DFT results

Formula  System  Functional  Remark  Oxygen-17 quadrupolar coupling C_Q [MHz]
melt-quenched amorphous InGaZnO₄ (quench rate 270 K/ps)  O atom (bonded to 2 In and 2 Ga at 1.88 to 2.35 Å), pristine, quenched model 6  r²SCAN with semicore states  such values missed their lab check; a learned potential made the glass  3.54